Calculated properties

Compound	Space group	Functional	Lowest Γ-point phonon frequency excluding acoustic modes (imaginary reported as negative) [1/cm]
SiSn	P63mc	rev-vdW-DF2	48.30
TiWO5	Amm2	PET-MAD-S 1.6 (machine-learned potential)	-377.8